Computed values

When a nanosheet of tetragonal bismuth oxyiodide (space group P4/nmm, #129) (1 layer) is calculated with revPBE+D3(BJ), the EA is 4.83 eV.